Compound & Symmetry & Case & Functional & Remark & Result \\
\hline
ScNbB4 & Immm & dilute Al solute & r²SCAN & it replaces Nb & dissolution energy at saturation 0.15 eV; volume change ΔV -1.8 Å³ per solute atom \\
NaCl-type yttrium monoarsenide & - & Mn in dilute solid solution & r²SCAN & it replaces Y & dissolution energy at saturation 1.29 eV; volume change ΔV -7.1 Å³ per solute atom; μ_solute 4.4 Bohr magnetons \\